First-principles data

compound	system	functional	Ge 4p weight in the excess-electron MO of the relaxed anion [%]	F 2p weight in the excess-electron MO of the relaxed anion [%]	r_rms (added-electron orbital, anion at its optimized geometry) [Å]
gaseous GeHF	name: fluorogermylene	ωB97M-V//ωB97X-D3(BJ)	94	5	2.0